Calculated properties

crystal	space group	theory	remark	formation energy [eV per atom]
SrAg3	Pnma	r2SCAN	-	-0.21
MoWPt4	C2/m	PBEsol	-	-0.39
Ti2Te	C2/m	SCAN+rVV10	doubtful: it includes the strain energy of another functional's geometry	-0.54
La4SbS7	P-4m2	HSE06	-	-1.89
Sn4Ge2STe5	P3m1	PBEsol	-	-0.23
Cs2HAuCl6	I4/mmm	HSE06	-	-1.14
CdHg2ZnTe4	I-4	vdW-DF-C09	-	-0.16
V4AlGa	Cmmm	LAK	-	-0.23
Zr3Ir	Pm-3n	MACE-MPA-0 (machine-learned potential)	-	-0.40
HfTa2CrC3	R3m	r2SCAN	doubtful: a missing or small moment may come from starting with too little spin, or none	-0.48
FeGa5	I4/mcm	r2SCAN	-	-0.01
Y4Fe3Bi8	P-4m2	PBE	-	-0.31